DFT results

1. silicon dangling bond with three silicon back bonds near the interface of lanthanum-doped HfO₂ on SiO₂/Si(001), at a depth of 0.7 Å in Si, measured from interface 1 between its upper (001) face and SiO₂: TASK (remark: one site in one model; shallow levels aren't counted) charge state of lowest formation energy with E_F at the silicon valence band edge 0.00 e, stable charge state with the Fermi level at the conduction band minimum of Si -1 e
2. V_Si defect near SiO₂-covered Si(001) (model 3), 4.8 Å into the Si from interface 2, Si coordination 4: hybrid DFT (HSE06) (remark: one site in one model; shallow levels aren't counted; a nearby site is lower; a lower state of another sort isn't counted; the defect moves or rebonds away from this site) charge state of lowest formation energy with E_F at the silicon valence band edge 1 e, stable charge state with the Fermi level at the conduction band minimum of Si -1 e